Simulation summary

Al(111)/TbPO4(110) stack by r²SCAN+rVV10 with HSE06 band edges (remark: this method failed a lab check: a barrier's change between two metals on one substrate; 4f levels left out) -> electron barrier 2.38 eV, hole barrier 5.53 eV
LiGaO2(010) covered by Au(001) by r²SCAN+rVV10 with HSE06 band edges -> electron barrier 2.24 eV
amorphous Hf0.7Si0.3O2 on 4H-SiC by r²SCAN with hybrid band edges (remark: a learned potential made the glass; this method failed a lab check: barrier for electrons) -> electron barrier 1.31 eV
NdCd(110)/PtS(101) stack by r²SCAN+rVV10 with HSE06 band edges (remark: this method failed a lab check: a barrier's change between two metals on one substrate; 4f levels left out) -> electron barrier 0.524 eV, hole barrier 1.04 eV
NiSi2(111)/1L-MoSSe (S side down) by r²SCAN+rVV10 with HSE06 band edges (remark: this method failed a lab check: a barrier's change between two contacts, against spectra) -> electron barrier 0.326 eV, hole barrier 1.62 eV
W2C(101)/rhombohedral InSe(0001) stack by r²SCAN+rVV10 with HSE06 band edges (remark: this method failed a lab check: a barrier's change between two metals on one substrate) -> electron barrier 0.361 eV, hole barrier 0.763 eV
ThN(100)/tetragonal PbTiO3(100) stack by r²SCAN+rVV10 with HSE06 band edges (remark: this method failed a lab check: a barrier's change between two metals on one substrate) -> electron barrier 0.248 eV, hole barrier 2.61 eV
ReSi contact on Si(110) by r²SCAN with HSE06 band edges -> electron barrier 0.562 eV, hole barrier 0.557 eV
PdGe contact on CdZnTe2(110) by r²SCAN with HSE06 band edges (remark: this method failed a lab check: a barrier's change between two contacts on one III–V crystal; this method failed a lab check: a barrier's change between two nitrides or other such compounds on Si or Ge) -> electron barrier 0.594 eV, hole barrier 0.882 eV
Fd-3m LuRh2(100) on R-3m MgCN2(01-12) by r²SCAN+rVV10 with HSE06 band edges (remark: this method failed a lab check: a barrier's change between two metals on one substrate) -> electron barrier 2.44 eV, hole barrier 2.59 eV
Au(110)/1L-HfSe2 by r²SCAN+rVV10 with HSE06 band edges (remark: this method failed a lab check: a barrier's change between two contacts, against spectra) -> electron barrier 0.228 eV, hole barrier 0.908 eV
Mo(110)/Cu3NbSe4(100) stack by r²SCAN+rVV10 with HSE06 band edges (remark: this method failed a lab check: a barrier's change between two metals on one substrate) -> electron barrier 1.00 eV, hole barrier 1.14 eV
MoP(0001)/hexagonal CuAlO2(10-10) stack by r²SCAN+rVV10 with HSE06 band edges (remark: this method failed a lab check: a barrier's change between two metals on one substrate) -> electron barrier 1.97 eV, hole barrier 1.53 eV
P213 RhSi(110) on Fd-3m Si(110) by r²SCAN+rVV10 with HSE06 band edges (remark: this method failed a lab check: a barrier's change between two metals on one substrate) -> electron barrier 0.690 eV, hole barrier 0.425 eV; vs measured: RhSi on Si: Schottky barrier for electrons 0.69 eV ((100) face, n-type), Schottky barrier for holes 0.33 eV (p-type)
Fm-3m Ir(111) on R-3m KNdTe2(0001) by r²SCAN+rVV10 with HSE06 band edges (remark: this method failed a lab check: a barrier's change between two metals on one substrate; 4f levels left out) -> electron barrier 1.77 eV, hole barrier -0.185 eV
P-421c Pd4Se(001) on C2/c Bi2Ti4O11(100) by r²SCAN+rVV10 with HSE06 band edges (remark: this method failed a lab check: a barrier's change between two metals on one substrate) -> electron barrier 0.812 eV, hole barrier 2.75 eV
VN(100)/PdS(001) stack by r²SCAN+rVV10 with HSE06 band edges (remark: this method failed a lab check: a barrier's change between two metals on one substrate) -> electron barrier -0.0950 eV, hole barrier 0.976 eV
β-gallia-type Ga2O3(100) covered by Sn(100) by r²SCAN+rVV10 with HSE06 band edges -> electron barrier 0.489 eV
Fm-3m TiN(100) on P-3m1 SrMg2N2(0001) by r²SCAN+rVV10 with HSE06 band edges (remark: this method failed a lab check: a barrier's change between two metals on one substrate) -> electron barrier 0.952 eV, hole barrier 1.99 eV
Au(111)/RbNdSe2(10-14) stack, fit 2 by r²SCAN+rVV10 with HSE06 band edges (remark: this method failed a lab check: a barrier's change between two metals on one substrate; 4f levels left out) -> electron barrier 1.23 eV, hole barrier 1.28 eV
Pt contact on CdS(10-10) by r²SCAN with HSE06 band edges (remark: this method failed a lab check: a barrier's change between two contacts on one III–V crystal; this method failed a lab check: a barrier's change between two nitrides or other such compounds on Si or Ge) -> electron barrier 0.452 eV, hole barrier 1.71 eV; vs measured: Pt on CdS: Schottky barrier for electrons 1.1 eV (298 K, chemically prepared surface, photoresponse)
P-62m TaN(10-10) on I4/m Ba2CaWO6(101) by r²SCAN+rVV10 with HSE06 band edges (remark: this method failed a lab check: a barrier's change between two metals on one substrate) -> electron barrier 0.306 eV, hole barrier 3.94 eV
Ca(100)/CaIn2P2(10-12) stack, fit 4 by r²SCAN+rVV10 with HSE06 band edges (remark: this method failed a lab check: a barrier's change between two metals on one substrate) -> electron barrier 0.770 eV, hole barrier 0.371 eV
Au(111)/RbLuS2(0001) stack by r²SCAN+rVV10 with HSE06 band edges (remark: this method failed a lab check: a barrier's change between two metals on one substrate) -> electron barrier 3.00 eV, hole barrier 0.237 eV